First-principles data

formula  space group  case  functional  remark  result
UN₂O₄Br₄  P1̄  -  DD-r2SCANH  -  calculated min. direct gap 3.061 eV
Sr3Fe2O4Cl2  I4/mmm  -  PBEsol+DMFT  -  largest local d moment surviving at long times in the paramagnet 3.811 μB; instantaneous d-shell moment (maximum over sites) 3.849 μB
Y₄SnPTe₂  Imma  ordered, space group C2/m, 46% unlike pairs  LDA  -  DOS within ~0.4 eV of EF 0.335 states/eV per atom
NaIn₃P₂Te₂  P4̄m2  -  SevenNet-l3i5 (machine-learned potential)  -  formation enthalpy -0.41 eV atom⁻¹
TaTi2SiC4  P3m1  -1.5% biaxial strain in the (10-10) plane  LDA  -  calculated band gap 0.00 eV
Cs₃FeS₄  I4/mmm  -  HSE06  not the ground state  calculated density 3.317 g cm⁻³; avg. NN distance rNN 2.724 angstrom; unit-cell edge length a 7.962 angstrom; unit-cell edge length c 9.207 angstrom; first-shell ⟨d⟩ at the S site 2.196 angstrom
MnCo₃Pt₂Ni₂  P4̄m2  -  PBEsol  -  arithmetic mean of the Voigt and Reuss shear moduli 103.9 GPa; E_VRH 268.1 GPa; stiffness matrix element C11 299.3 GPa; stiffness matrix element C12 169.5 GPa; stiffness matrix element C13 171.8 GPa; stiffness matrix element C33 294.5 GPa
BaPtSi₃  I4mm  -3% (001) biaxial strain  PBEsol  -  lowest q = 0 optical phonon frequency ν_opt (minus sign if imaginary) 122.0 1/cm
TiRuSi  Pnma  under uniaxial strain of +1% in the [010] direction  PBEsol  doubtful: the average over energy may be far from the value at the Fermi level itself, and can even change the other way  DOS within ~0.4 eV of EF 0.578 states/eV per atom
Cs4Tl4Te4SeS  P-1  -2.25% biaxial strain in the (001) plane  r2SCAN  -  unit-cell edge length a 8.123 angstrom; cell length b 8.457 angstrom; unit-cell edge length c 10.01 angstrom; calculated density 5.526 g cm⁻³; avg. NN distance rNN 3.033 angstrom; d_min(S–first shell) 2.629 angstrom
V₃Fe₄  I4/mmm  -  PBEsol  doubtful  calculated density 7.710 g cm⁻³; avg. NN distance rNN 2.443 angstrom; unit-cell edge length a 2.875 angstrom; unit-cell edge length c 19.61 angstrom; average distance from the V site to its 8 nearest neighbors 2.484 angstrom
RbLi2AsCl6  R-3  -  PBEsol  -  CBM effective mass 1.03 m_0